formula, case, method, remark, "equilibrium θ under CO (10 Pa, 200 °C) [per nm²]", "equilibrium θ under CO (10 Pa, 300 °C) [per nm²]", "equilibrium θ under CO (10 Pa, 400 °C) [per nm²]"
"CO/ScSi(010) adlayer (Sc/Si-terminated substrate, cell axes c < a < b)", slab cell with a surface area of 1.16 nm², harmonic free energies on optB88-vdW//rev-vdW-DF2, "not checked against measurements; rough, and ignores reactions", 3.4, 3.4, 3.4